{"formula": "NbV3O10", "sg": "P-4m2", "xc": "r2SCAN and r2SCAN+rVV10", "remark": "has imaginary modes", "electronic dielectric constant": 5.28, "index of refraction": 2.30, "birefringence δ": 0.631, "optical reflectivity at photon energies below Eg": 0.155, "αel [Å³ per formula unit]": 25.2, "highest polar longitudinal optical phonon frequency [cm⁻¹]": 1041}
{"formula": "ZnGeO3", "sg": "Amm2", "xc": "r2SCAN meta-GGA", "frequency of the most intense Raman mode [cm⁻¹]": 847, "percentage of the total Raman spectral area in the strongest line": 46, "absolute Raman efficiency of the dominant peak [×10⁻⁹ per cm per sr]": 110, "Raman scattering efficiency dS/dΩ summed over all modes [×10⁻⁹ per cm per sr]": 250, "mean ε∞": 3.11}
{"formula": "BiNiSe", "sg": "P2_13", "xc": "r2SCAN meta-GGA", "λe-ph": 0.30, "share of the total EPC constant due to the three lowest-frequency phonon branches [%]": 10, "SC transition temperature (Tc) [K]": 0.00, "anisotropic Tc [K]": 0.00, "Sommerfeld constant γ including the electron-phonon factor (1 + λ) [mJ/(K² mol of formula units)]": 5.5, "spin-summed Fermi-level DOS [per eV per atom]": 0.61}
{"formula": "MnTa4S8", "sg": "P63/mmc", "xc": "r2SCAN meta-GGA", "mean Mn on-site force constant [N/m]": 80, "mean Ta on-site force constant [N/m]": 285, "mean S on-site force constant [N/m]": 186}
{"formula": "La3CoAlS7", "sg": "P6_3", "xc": "r2SCAN meta-GGA", "remark": "without LO-TO splitting", "highest Γ-point phonon frequency [cm⁻¹]": 477}
{"formula": "KBaB5O9", "sg": "P2_1/c", "case": "at T = 600 K", "xc": "r2SCAN meta-GGA", "frequency at 50% cumulative lattice thermal conductivity [cm⁻¹]": 64, "frequency at 90% cumulative lattice thermal conductivity [cm⁻¹]": 652}
{"formula": "Bi4V2O11", "sg": "Cm", "case": "holes", "xc": "HSE06 + SOC", "thermopower S with 1e+18 carriers/cm³ at 300 K [μV/K]": 586, "thermopower S with 1e+19 carriers/cm³ at 300 K [μV/K]": 389, "thermopower S with 1e+20 carriers/cm³ at 300 K [μV/K]": 200, "thermopower S with 1e+21 carriers/cm³ at 300 K [μV/K]": 61}
{"formula": "LiPN2", "sg": "I-42d", "case": "at T = 300 K", "xc": "r2SCAN meta-GGA", "lattice thermal conductivity [W/mK]": 44, "κ_lat without phonon-isotope scattering [W/mK]": 46, "κL at 100 nm grain size [W/mK]": 23, "lattice thermal diffusivity αL [mm²/s]": 17, "CV/V [MJ/(m³ K)]": 2.55, "specific-heat-weighted anharmonic phonon linewidth in percent of frequency": 0.51}
{"formula": "SrCdOS", "sg": "P6_3mc", "case": "at T = 300 K", "xc": "r2SCAN meta-GGA", "frequency at 50% cumulative lattice thermal conductivity [cm⁻¹]": 51, "frequency at 90% cumulative lattice thermal conductivity [cm⁻¹]": 144}
{"formula": "SrCaZnP2", "sg": "Cmc2_1", "xc": "r2SCAN meta-GGA", "mean Sr on-site force constant [N/m]": 73, "mean Ca on-site force constant [N/m]": 99, "mean Zn on-site force constant [N/m]": 81, "mean P on-site force constant [N/m]": 110}
{"formula": "α-SrTa2O6", "case": "at T = 300 K", "xc": "r2SCAN meta-GGA", "frequency at 50% cumulative lattice thermal conductivity [cm⁻¹]": 72, "frequency at 90% cumulative lattice thermal conductivity [cm⁻¹]": 195}
{"formula": "AgAs2", "sg": "P21/c", "case": "holes", "xc": "HSE06 + SOC", "maximum PF/τ at 300 K [×10¹⁰ W/(m K² s)]": 20, "maximum PF/τ at 600 K [×10¹⁰ W/(m K² s)]": 51, "maximum PF/τ at 900 K [×10¹⁰ W/(m K² s)]": 71}